With r²SCAN+rVV10, we obtain for the etch step (*O)3SiCl + HF(g) + H2O(g) → (*O)3SiF + HCl(g) + H2O(g) (HF replacing Cl, with H2O as the proton's relay) on chlorine-covered α-cristobalite SiO2(101) at 4.9 Cl atoms/nm² (1.63 nm² cell) (remark: charges from the smooth valence density) a Bader charge Q_B (reacting Si, TS) of 3.21 e, a Bader charge Q_B (reacting Cl, TS) of -0.74 e, a Bader charge Q_B (reacting F, TS) of -0.84 e and a Bader charge Q_B (reacting O, TS) of -1.33 e.